Calculated properties

crystal; symmetry; system; functional; remark; result; experimental value
RbGaO2; Fd-3m; +2% biaxial strain in the (001) plane; r2SCAN; -; calculated smallest direct gap 3.197 eV; -
A-La₂O₃; -; -; GW (G0W0@PBE); -; calculated smallest direct gap 5.335 eV; La2O3 (C-form, Ia-3): optical gap 5.6 eV (film, onset of strong absorption, UV absorption edge)
Cr₄S₃OBr₄; -; atomically thin sheet, strained +2% along both in-plane axes; r2SCAN; doubtful; electron affinity 5.48 eV; -
orthorhombic Ge₅Sn; Imm2, orthorhombic; -; GFN1-xTB (tight binding); -; volume 25.4 Å³ per atom; -
hexagonal Y₄As₂S₃; P6̄m2, hexagonal; -; MACE-MPA-0+D3(BJ) (machine-learned potential); -; "elastic constant C44 24.53 GPa; Poisson's ratio (Hill average) 0.334; longitudinal speed of sound in a polycrystal 4.866 km/s; transverse speed of sound in a polycrystal 2.427 km/s; elastic Debye temperature 277.3 K"; -
trigonal TiMo₂NbS₈; P3m1, trigonal; -; LDA; -; density of states within about 0.4 eV of the Fermi level 0.299 states/eV per atom; -
hexagonal Zn₂Ag₃In₃; P6̄m2, hexagonal; -; PBE; -; volume 20.2 Å³ per atom; -
cubic ZrZn₂; Fd3̄m, cubic; in the unit cell of ZrFe₂; WC; -; density of states within about 0.2 eV of the Fermi level 1.122 states/eV per atom; -
tetragonal Fe₂Pt₃Ni₃; P4̄m2, tetragonal; -; r2SCAN; doubtful: it includes the strain energy of another functional's geometry; formation energy -0.25 eV per atom; -
Sb3AsSe3; R3m; +1.2% uniaxial strain along [1-100]; PBE+D3; doubtful; hole mass (harmonic mean over directions) 0.743 m_e; -
rhombohedral BiAlO₃; R3m, rhombohedral; -; PET-MAD-S 1.6 (machine-learned potential); -; volume 11.2 Å³ per atom; -
rhombohedral MgCdGe₂O₆; R3, rhombohedral; in the unit cell of MgCdSn₂O₆; LDA; -; calculated band gap 1.39 eV; -
orthorhombic Sn₂F₃I; Cmcm, orthorhombic; uniaxial [100] strain of +0.5%; LDA; doubtful; mean electron effective mass 0.58 electron masses; -
trigonal ordered MoSe₀.₅Te₁.₅; P3m1, trigonal; under uniaxial strain of +2% in the [0001] direction, other dimensions fixed; HSE06@PBE; -; calculated band gap 1.10 eV; -
CuPt-ordered InAs₀.₅Sb₀.₅; -; -; LDA; -; volume 30.7 Å³ per atom; -
orthorhombic HfZrSi₂O₈; Amm2, orthorhombic; at 3 GPa; rev-vdW-DF2; -; hole mass (harmonic mean over directions) 1.273 m_e; -
orthorhombic TaIrSi₂; Pmn2₁, orthorhombic; (001) in-plane biaxial strain of -3%; PBE; -; "density of states within about 0.2 eV of the Fermi level 0.395 states/eV per atom; energy relative to the unstrained cell 27.42 meV/atom; mean in-plane stress, positive in tension -10.18 GPa"; -
monoclinic InGaS₃; C2/m, monoclinic; (100) in-plane biaxial strain of -1%; PET-OMat-S (machine-learned potential); -; volume 22.9 Å³ per atom; -
rhombohedral BaSc₂TiO₆; R32, rhombohedral; -; PBE; -; volume 13.5 Å³ per atom; -
tetragonal FeGa₂Te₄; P4̄2m, tetragonal; -; SCAN; doubtful: it includes the strain energy of another functional's geometry; formation energy -0.23 eV per atom; -
CdSn3O4; -; sheet, -2% uniaxial strain in its plane, at right angles to a shortest lattice vector; LDA; -; "energy relative to the unstrained cell 3.234 meV/atom; uniaxial stress, positive in tension -1.365 N/m"; -
trigonal ordered Ga₀.₅Al₀.₅P; P3m1, trigonal; in the unit cell of GaAlAs₂; PET-OMAD-S (machine-learned potential); -; lowest optical phonon at the zone centre (negative if imaginary) 96.00 cm⁻¹; -
ZnAl2GeO6; P-6m2; at 1.5 GPa; r2SCAN+D3(BJ); -; "lattice constant a 3.117 Å; lattice constant c 12.04 Å; density 4.722 g/cm³; mean distance to the nearest neighbour 1.840 Å; shortest distance from O to its first shell of neighbours 1.799 Å; longest distance from O to its first shell of neighbours 1.895 Å"; -
tetragonal ordered Mg₁.₅Cd₁.₅As₂; P4̄2m, tetragonal; -; PET-OMat-S (machine-learned potential); without LO-TO splitting; highest zone-center phonon frequency 279 cm⁻¹; -
orthorhombic Pb₄Ti₂Sb₂O₁₃; Imm2, orthorhombic; (100) in-plane biaxial strain of +1.5%; PBE; -; mean electron effective mass 0.32 electron masses; -
In2AlP3; P-3m1; P3m1 order with 33% unlike pairs; PET-OMAD-S (machine-learned potential); -; energy relative to the P-3m1 order with 33% unlike pairs -1.327 meV/atom; -
Pd2Ni3; C2/m; spins ferromagnetic; PBE; -; formation energy 0.04 eV per atom; -
trigonal Zr₂Si₆C₅Ge₃; P3m1, trigonal; -; LDA; doubtful: it includes the strain energy of another functional's geometry; formation energy 0.05 eV per atom; -
W3Mo; R-3m; +1% biaxial strain in the (0001) plane; r2SCAN; -; volume 16.1 Å³ per atom; -
Zr2Ti3N5; I4/mmm; +1.5% biaxial strain in the (001) plane; RPBE; -; volume 11.2 Å³ per atom; -
tetragonal OsAl₂; I4/mmm, tetragonal; (001) in-plane biaxial strain of +1.6%; PBEsol; -; lowest optical phonon at the zone centre (negative if imaginary) 235.7 cm⁻¹; -
monoclinic SnGe₂C₃; Cc, monoclinic; P1 atomic arrangement; LDA; doubtful: it includes the strain energy of another functional's geometry; energy relative to the Imm2 order -2.137 meV/atom; -